DFT results

At the DFT-r2SCAN level, N on O's site with added H near the interface of amorphous Al2O3 on amorphous InGaZn4O7 (6.4 Å into the amorphous InGaZn4O7 from interface 1) (remark: one site in one model; one charge is only metastable; the glass itself may hold the carrier; includes a wider rearrangement of the stack; the same calculation in HSE06 missed its lab check) shows a +1/0 trap level above the valence band edge of amorphous InGaZn₄O₇ of -0.03 eV.
According to TASK, N on O's site with added H near the interface of amorphous HfO2 on amorphous InGaZn4O7 (6.7 Å into the amorphous InGaZn4O7 from interface 1) (remark: one site in one model; a metastable level in HSE06; the glass itself may hold the carrier; the passivant doesn't stay bonded at the defect; includes a wider rearrangement of the stack; its depth differs with its charge; the same calculation in HSE06 missed its lab check) has a +3/+2 trap level above the valence band edge of amorphous InGaZn₄O₇ of 0.62 eV and a +2/+1 trap level above the valence band edge of amorphous InGaZn₄O₇ of 0.84 eV.